| Crystal | System | Functional | Remark | Zero-point correction to the forward barrier (with hydrogen) [eV] | Zero-point correction to the forward barrier (with deuterium) [eV] | Zero-point correction to the reverse barrier (with hydrogen) [eV] | Zero-point correction to the reverse barrier (with deuterium) [eV] | Zero-point correction to the reaction energy (with hydrogen) [eV] | Zero-point correction to the reaction energy (with deuterium) [eV] |
|---|---|---|---|---|---|---|---|---|---|
| dangling bond on a germanium atom with two Ge and one O nearest neighbors, in the vicinity of the GeO₂/Ge(001) interface | 0.9 Å into the Ge from interface 1, total charge +1, reaction: Ge-H + H in a bond of the channel → bare Ge + H2 | DFT (r2SCAN) | one path at one site in one model; more than one step, with one saddle converged; only H's modes are counted; not checked against measurements | -0.071 | -0.050 | -0.069 | -0.049 | -0.001 | -0.001 |